DFT results

## amorphous Al$_{0.63}$Si$_{0.24}$Y$_{0.13}$O$_{x}$N$_{y}$ (N/(N+O) = 0.41)
DFT (r2SCAN) results
remark: a learned potential made the glass
low-frequency dielectric constant: 10.5

## amorphous Si78H22 at 2.140 g/cm³
r2SCAN with HSE06's shift results
remark: a learned potential made the glass; this method failed a lab check: refractive index
n at 633 nm: 3.765

## amorphous Hf83Al17 oxynitride with 5% N
r2SCAN with HSE06's shift results
remark: a learned potential made the glass
theoretical Tauc optical gap: 4.81 eV
n at 633 nm: 2.086

## amorphous C$_{0.42}$H$_{0.39}$Si$_{0.19}$ (mass density 1.984 g cm⁻³)
DFT (r2SCAN) results
remark: a learned potential made the glass
low-frequency dielectric constant: 5.76